crystal, space group, method, result
SrGa₂AlGe, Imm2, r²SCAN, Ga–Ge nearest-neighbor distance 2.57 Å; nearest-neighbour Ga–Ga distance 2.58 Å; Al–Ge nearest-neighbor distance 2.62 Å; Sr–Ga nearest-neighbor distance 3.39 Å
BaCd(CO3)2, R-3, r²SCAN, C–O nearest-neighbor distance 1.29 Å; Cd–O nearest-neighbor distance 2.28 Å; Ba–O nearest-neighbor distance 2.73 Å
Ca₂AuGa₁₂, P4/mmm, r²SCAN, nearest-neighbour Ga–Ga distance 2.45 Å; Au–Ga nearest-neighbor distance 2.62 Å; Ca–Ga nearest-neighbor distance 3.23 Å
Ca3PdGa3Ge2, P-62m, r²SCAN, Ga–Ge nearest-neighbor distance 2.72 Å; Pd–Ga nearest-neighbor distance 2.72 Å; Ca–Pd nearest-neighbor distance 2.93 Å
BaEr₄Si₅O₁₇, P2₁/m, r²SCAN, Si–O nearest-neighbor distance 1.61 Å; Er–O nearest-neighbor distance 2.18 Å; Ba–O nearest-neighbor distance 2.68 Å
Sc₃FeC₃, Cmcm, r²SCAN, Fe–C nearest-neighbor distance 1.79 Å; Sc–C nearest-neighbor distance 2.20 Å
Hf7B6C3, Cmmm, r²SCAN, nearest-neighbour B–B distance 1.82 Å; Hf–C nearest-neighbor distance 2.22 Å; Hf–B nearest-neighbor distance 2.47 Å
Ti5Ta, P-62m, r²SCAN, Ti–Ta nearest-neighbor distance 2.89 Å; nearest-neighbour Ti–Ti distance 2.90 Å
Sr₈As₂P₃, Cmmm, r2SCAN+rVV10, Sr–P nearest-neighbor distance 3.03 Å; Sr–As nearest-neighbor distance 3.09 Å
Mn₄InC₂As, P6̄m2, r²SCAN, Mn–C nearest-neighbor distance 1.97 Å; Mn–As nearest-neighbor distance 2.49 Å; Mn–In nearest-neighbor distance 2.87 Å
Ta2PdSe2S4, C2/m, r2SCAN+rVV10, Pd–S nearest-neighbor distance 2.34 Å; Pd–Se nearest-neighbor distance 2.46 Å; Ta–S nearest-neighbor distance 2.48 Å
gamma-NaAsSe₂, -, r2SCAN+rVV10, As–Se nearest-neighbor distance 2.33 Å; Na–Se nearest-neighbor distance 2.92 Å